DFT results

Cs2PoI6 (Fm-3m), (110) in-plane biaxial strain of +4.5%
functional: HSE12
calculated energy band gap: 2.57 eV